DFT results

According to hybrid DFT (HSE06), Sr6Ti4IrNbV12O48 [P-1] has a calculated band gap of 2.08 eV. According to r2SCAN+rVV10, LuZnAsO [No. 166] has a calculated band gap of 0.73 eV. According to r2SCAN+rVV10, Ag₂PbHgTe₄ [No. 166] has a calculated band gap of 0.00 eV. At the hybrid DFT (HSE06) level, SbAsTe₃ [No. 159] shows a calculated band gap of 0.66 eV. At the DFT (r2SCAN) level, SnIrBr₅ [No. 12] shows a calculated band gap of 1.63 eV. According to hybrid DFT (HSE06), ZnP₃Br₂ [No. 122] has a calculated band gap of 3.67 eV. According to DFT (r2SCAN), Ga₁₁AlO₁₈ [No. 143] has a calculated band gap of 3.75 eV. According to hybrid DFT (HSE06), Ac₂Ti₃O₉ [No. 140] has a calculated band gap of 3.66 eV. According to G0W0 with spin-orbit coupling, Li₃Zn₂Be₂Al₃S₁₀ [No. 122] has a calculated band gap of 5.14 eV. According to rVV10, TaWSe4 [P-3m1] has a calculated band gap of 0.00 eV. According to DFT (r2SCAN), TiAl₂ [No. 141] has a calculated band gap of 0.00 eV. At the hybrid DFT (HSE06) level, thallium pyrovanadate (Tl₄V₂O₇) [No. 164] shows a calculated band gap of 3.25 eV. According to r2SCAN+rVV10, Sc2CuAl [Fm-3m] has a calculated band gap of 0.00 eV. According to DD-RSH-CAM with spin-orbit coupling, BeZn₂Si₃As₆ [No. 43] has a calculated band gap of 1.62 eV. At the HSE06+D3 level, ordered MgTe₀.₂Se₀.₈ [No. 160] shows a calculated band gap of 1.53 eV. At the hybrid DFT (HSE06) level, As2O5 [C2/c] shows a calculated band gap of 4.01 eV. According to DFT (r2SCAN), Li₃InV₂O₈ [No. 146] has a calculated band gap of 3.45 eV. At the hybrid DFT (HSE06) level, Li31GdPO8Cl15 [P4mm] shows a calculated band gap of 2.94 eV. At the HSEsol level, K₈Ba₈Nb₈TeS₃₁ [No. 1] shows a calculated band gap of 2.83 eV. At the DD-r2SCANH with spin-orbit coupling level, ordered MgSe₀.₇₅S₀.₂₅ [No. 215] shows a calculated band gap of 4.64 eV. At the hybrid DFT (HSE06) level, Zn₃MoS₄ [No. 111] shows a calculated band gap of 1.23 eV. At the hybrid DFT (HSE06) level, PdHf₇Ge₁₆O₄₈ [No. 3] shows a calculated band gap of 3.26 eV. At the hybrid DFT (HSE06) level, K₄Sn₂GeSi [No. 82] shows a calculated band gap of 1.38 eV. At the DFT (r2SCAN) level, CsRuIr2As3 [C2] shows a calculated band gap of 0.00 eV. According to G0W0 with spin-orbit coupling, tin(IV) selenate (Sn(SeO₄)₂) [No. 147] has a calculated band gap of 5.10 eV. At the hybrid DFT (HSE06) level, Mg₅Ga₂O₈ [No. 71] shows a calculated band gap of 4.89 eV. At the hybrid DFT (HSE06) level, Sr₅Si₂N₆ [No. 12] shows a calculated band gap of 2.60 eV. At the hybrid DFT (HSE06) level, HgCdTa₂O₇ [No. 74] shows a calculated band gap of 2.72 eV. At the hybrid DFT (HSE06) level, ordered Hg₁₇.₅Cd₀.₅O₁₉ [No. 1] shows a calculated band gap of 2.26 eV. At the r2SCAN+rVV10 level, Cs₂CuAl₄Si₂ [No. 139] shows a calculated band gap of 0.00 eV. According to hybrid DFT (HSE06), La₂₃GdO₃₁Cl₈F [No. 8] has a calculated band gap of 1.15 eV. At the hybrid DFT (HSE06) level, strontium fluoroberyllate (SrBeF₄) [No. 63] shows a calculated band gap of 9.72 eV.